Simulation summary

Formula	Symmetry	Functional	Result
Ba2Pd2Sn	C2/c	DFT-r2SCAN	computed band gap with spin-orbit coupling 0.00 eV
monoclinic K₂CN₂	C2/m	DFT-r2SCAN	bulk over shear modulus 2.41; longitudinal sound speed 4.93 km/s; transverse sound speed 2.55 km/s; mean sound speed 2.85 km/s; Debye temperature 324 K; minimum lattice thermal conductivity 0.81 W/(m K)
trigonal ScPd₂ZnGa₂	P3̄m1	DFT-r2SCAN	mean Bader charge (Sc) 1.59 e; mean Bader charge (Pd) -0.96 e; mean Bader charge (Zn) 0.24 e; mean Bader charge (Ga) 0.04 e
triclinic C₂₆H₂₄CoN₂O₁₂	P1̄	r2SCAN+rVV10	distance to the next valence band of its spin 0.07 eV; distance to the valence top of the other spin 0.34 eV
orthorhombic La₂Ru₂Ir₃B₄	Fmmm	DFT-r2SCAN	states at Fermi level with spin-orbit coupling 0.57 per eV per atom; cohesive energy with spin-orbit coupling 6.52 eV/atom
tetragonal Sc₂ZrZnN	P4/mmm	DFT-r2SCAN	shear modulus 96.1 GPa; Young's modulus 230 GPa; Poisson ratio 0.20; density 5.10 g/cm³; hydrostatic bulk modulus 126 GPa; universal anisotropy index 0.06
triclinic BaAg₂OsBr₈	P1̄	r2SCAN+rVV10	mean electron effective mass 8.80 m_e
rhombohedral ScSbSe₃	R3m	GW (G0W0@r2SCAN)	computed least direct gap 1.31 eV; quasiparticle weight at valence top 0.76; quasiparticle weight at conduction bottom 0.78; computed band gap with spin-orbit coupling 1.06 eV; computed least direct gap with spin-orbit coupling 1.06 eV
orthorhombic CaPdBi₃	Amm2	r2SCAN+rVV10	plasma frequency 3.89 eV; rms Fermi velocity 6.32 ×10⁵ m/s; resistivity times mean free path 22.8 ×10⁻¹⁶ Ω m²; lowest plasma frequency 2.83 eV; highest plasma frequency 4.95 eV; resistivity times mean free path along best axis 14.7 ×10⁻¹⁶ Ω m²
monoclinic Sc₁₂C₅N	C2/m	DFT-r2SCAN	net magnetic moment 0.03 μB/atom
ReAlSi	P4/nmm	DFT-r2SCAN	volume 13.5 Å³/atom
hexagonal RuSn₆Bi₂	P6̄2m	r2SCAN+rVV10	permittivity at 633 nm (ε1) -7.1; permittivity at 633 nm (ε2) 32
rhombohedral Sr₃PdPt₈	R3̄m	DFT-r2SCAN	states at the Fermi level per eV per atom of its element (Sr 4d) 0.12; states at the Fermi level per eV per atom of its element (Pd 4d) 0.36; states at the Fermi level per eV per atom of its element (Pt 5d) 0.69
Y6C3S2	C2/m	DFT-r2SCAN	elastic constant (C46) 10.4 GPa
tetragonal TaPt₉Cu₂	P4/mmm	DFT-r2SCAN	field gradient Vzz (Ta) -3.01 ×10²¹ V/m²; field gradient's asymmetry (Ta) 0.00; quadrupole coupling size (Ta) 231 MHz; highest NQR line (Ta) 49.5 MHz
defect stannite ZnGa₂Se₄	-	r2SCAN shifted to the HSE06 gap	computed onset above band gap 0.07 eV; onset of direct absorption at 10 per μm 3.22 eV; direct absorption at 589 nm 0.47 per μm; efficiency of an ideal solar cell 0.5 μm thick by direct absorption 18.3 %
triclinic C₉H₁₃CuN₄S₄	P1̄	DFT-HSE06	computed least direct gap 1.48 eV; computed band gap with spin-orbit coupling 1.43 eV
Cs2YbCl4	I4/mmm	r2SCAN+rVV10	electrons per atom (filled shells, Cs 5p) 5.9; band centre from the valence band top (filled shells, Cs 5p) -10.86 eV; electrons per atom (filled shells, Yb 5d) 1.0; band centre from the valence band top (filled shells, Yb 5d) -6.37 eV; electrons per atom (filled shells, Yb 4f) 13.9; band centre from the valence band top (filled shells, Yb 4f) -0.09 eV
tetragonal La₂YAg₂	P4/mbm	DFT-r2SCAN	mean Bader charge (La) 1.14 e; mean Bader charge (Y) 0.78 e; mean Bader charge (Ag) -1.53 e
hexagonal ScRh₆Si₄	P6̄m2	DFT-r2SCAN	plasma frequency 3.18 eV; rms Fermi velocity 4.01 ×10⁵ m/s; resistivity times mean free path 21.5 ×10⁻¹⁶ Ω m²; lowest plasma frequency 2.94 eV; highest plasma frequency 3.61 eV; resistivity times mean free path along best axis 17.7 ×10⁻¹⁶ Ω m²
orthorhombic Cs₂LiCuH₄	Fddd	DFT-r2SCAN	electron mass (along a) 0.40 m_e; electron mass (along b) 0.44 m_e; electron mass (along c) 0.50 m_e
monoclinic Ca₃Al₂Ge₄	C2/m	DFT-r2SCAN	nearest neighbours (Al–Ge) 2.50 Å; nearest neighbours (Ge–Ge) 2.59 Å; nearest neighbours (Ca–Ge) 2.93 Å
monoclinic BaP₅	P2₁/m	r2SCAN+rVV10	mean Bader charge (Ba) 1.40 e; mean Bader charge (P) -0.28 e
monoclinic Cs₆Au₂HCl₃	C2/m	r2SCAN+rVV10	energy above hull 70 meV/atom; cohesive energy 2.80 eV/atom; density 4.34 g/cm³; formation energy with spin-orbit coupling -1.236 eV/atom